formula	space group	system	functional	remark	result
Mo1 Nb1 S2 Se2	P6̄m2, no. 187	-	GFN1-xTB (tight binding)	without LO-TO splitting	top zone-centre optical mode 380 1/cm
tin	C2/m, no. 12	at a pressure of 0.5 GPa	DFT-LDA	-	density of states N(E) averaged over approximately EF ± 0.4 eV 0.467 states/eV per atom
C2 In1 Sc6 Sn1	Fm3̄m, no. 225	uniaxial strain ε = +2% along [110]	GGA-PBE	-	density of states N(E) averaged over approximately EF ± 0.2 eV 0.362 states/eV per atom; E_strain 4.155 meV/atom; uniaxial normal stress (compression negative) 3.645 GPa
Cd4 Pb1 Se5	C2/m, no. 12	-	GGA-PBEsol	-	formation energy -0.50 eV atom⁻¹
Co1 Mg2	P3̄m1, no. 164	-	GGA-PBE	-	density of states N(E) averaged over approximately EF ± 0.2 eV 0.570 states/eV per atom; average band velocity magnitude at EF 4.122 10⁵ m/s; electron spin polarization in an energy window around EF -33.08 %; largest local spin magnetic moment μ_spin 1.344 μB
CdMgGa4O8	F-43m	+2% biaxial strain in the (001) plane	HSE06@PBE	-	theoretical Eg 3.69 eV
WC-type molybdenum phosphide	-	-	GGA-PBEsol	-	density of states N(E) averaged over approximately EF ± 0.2 eV 0.392 states/eV per atom; average band velocity magnitude at EF 6.198 10⁵ m/s; unscreened plasma energy averaged over polarisation directions 5.521 eV; bare in-plane plasma frequency ωp,ab 5.223 eV; ħω_p,c 6.075 eV; direction-averaged resistivity scaling figure of merit (ρ0λ) 11.02 10⁻¹⁶ Ω m²
cadmium chloride	-	sheet, in-plane uniaxial ε = +3%, ⊥ shortest lattice translation	revTPSS	without LO-TO splitting	top zone-centre optical mode 228 1/cm
B2 Ir3 Nd1	P6/mmm, no. 191	uniaxial strain ε = +1.2% along [112̄0]	GGA-PBEsol	-	unit cell dimension c 2.898 Å; theoretical density 15.37 g cm⁻³; average nearest-neighbor distance 2.300 Å; shortest B nearest-neighbour distance 2.178 Å; maximum first-shell bond length around boron 2.185 Å; average transverse strain -0.323 %
Cd1 Se2 Zn1	P3m1, no. 156	-	SCAN	-	me* 0.10 m_e
Mo2 S1 Se2 Te1	Pm, no. 6	uniaxial ε_[010] = -3%, ε⊥ = 0	GW (G0W0@PBE)	-	theoretical minimum direct band gap 1.330 eV
Al1 Hf4 N3	P6₃/mmc, no. 194	-	rVV10	-	density of states N(E) averaged over approximately EF ± 0.4 eV 0.225 states/eV per atom
Ge4 Pb1 Si4 Sn3	Cm, no. 8	-	r²SCAN	-	lattice constant a 13.82 Å; unit-cell edge length b 4.179 Å; unit cell dimension c 11.89 Å; theoretical density 5.167 g cm⁻³; average nearest-neighbor distance 2.473 Å; angle between the a and c axes of the conventional cell 115.3 °
K2 Se4 Si1 Zn1	I4̄, no. 82	-	GGA-PBE	-	theoretical density 3.470 g cm⁻³; average nearest-neighbor distance 2.588 Å; lattice constant a 7.318 Å; unit cell dimension c 8.712 Å; mean distance between the zinc site and the 4 closest atoms 2.491 Å
Rh1 Sc2 Si3 V1	Pnma, no. 62	-	GGA-PBE	-	lattice constant a 11.51 Å; unit-cell edge length b 3.863 Å; unit cell dimension c 10.05 Å
Hf1 Mo1 O5	C2, no. 5	at a pressure of 2 GPa	GGA-PBE	-	theoretical minimum direct band gap 1.885 eV
L10 NiCu	P4/mmm, no. 123	-	GGA-PBE	-	average band velocity magnitude at EF 2.787 10⁵ m/s; unscreened plasma energy averaged over polarisation directions 5.644 eV; bare in-plane plasma frequency ωp,ab 5.910 eV; ħω_p,c 5.071 eV; direction-averaged resistivity scaling figure of merit (ρ0λ) 6.853 10⁻¹⁶ Ω m²; ρλ figure of merit for basal-plane transport 6.059 10⁻¹⁶ Ω m²
Be4I5Br3	P1	-1.5% biaxial strain in the (001) plane, other dimensions held	r²SCAN+D3(BJ)	-	mh* (harmonic average over directions) 2.622 m_e; E_strain 1.172 meV/atom; mean biaxial stress (tension positive) -0.369 GPa
Co2 Ni1 Pt1	I4/mmm, no. 139	-	GGA-PBE	-	magnetic moment per atom 1.19 μ_B/atom
delafossite PdCoO₂	-	at a pressure of 6 GPa	GGA-PBE	-	density of states N(E) averaged over approximately EF ± 0.2 eV 0.181 states/eV per atom; average band velocity magnitude at EF 4.689 10⁵ m/s
Cd1 Mg3 O6 Zn2	Cm, no. 8	-2% equibiaxial strain in (001)	GGA-PBEsol	-	me* 0.24 m_e
WMo2SnTe8	-	sheet, +1.5% uniaxial strain in its plane, at right angles to a shortest lattice vector	PBE+D3(BJ)	-	density of states N(E) averaged over approximately EF ± 0.2 eV 0.499 states/eV per atom; E_strain 1.445 meV/atom; 2D uniaxial stress σ (positive in tension) 1.815 N/m
B4 Co1 Fe3	Pm, no. 6	uniaxial strain ε = -1% along [001]	GGA-PBEsol	-	magnetic moment per atom 0.40 μ_B/atom
Cd1 Te2 Zn1	P3m1, no. 156	-	GGA-PBEsol	-	theoretical minimum direct band gap 0.711 eV
Ag2 Cu1 Sn1	P3m1, no. 156	-	RPBE	-	formation energy 0.17 eV atom⁻¹
TiAlRu2	P4/mmm	-	revPBE	-	density of states N(E) averaged over approximately EF ± 0.2 eV 0.622 states/eV per atom; average band velocity magnitude at EF 3.871 10⁵ m/s
InGaSSe	-	sheet	HSE	-	theoretical minimum direct band gap 2.212 eV
Ge2 S1 Se3 Sn2	Pm, no. 6	-2% equibiaxial strain in (001)	PBEsol0	-	theoretical Eg 1.32 eV
Bi2BrICl4	-	sheet, +1.5% biaxial strain in its plane	HSE06@PBE	doubtful	VBM depth below vacuum 7.86 eV
Al3 Co1 Cu2	Fmm2, no. 42	at a pressure of 2.5 GPa	GGA-PBE	-	theoretical Eg 0.00 eV
Al1 Ga1 In2 P4	Pmm2, no. 25	-	GGA-PBE	-	polycrystalline longitudinal elastic wave velocity vl 5.500 km/s; speed of sound (shear waves, polycrystal) 3.118 km/s; Debye temperature ΘD from the average sound velocity 360.4 K
As2 Pt2 Sr1	P4/nmm, no. 129	ε_biax = +3% in the (001) plane, all other strains zero	GGA-PBEsol	-	density of states N(E) averaged over approximately EF ± 0.2 eV 0.620 states/eV per atom; mean biaxial stress (tension positive) 5.933 GPa